First-principles data

When Sr6NiIr (C2/m) is calculated with r²SCAN+rVV10, the E_f is -0.02 eV atom⁻¹.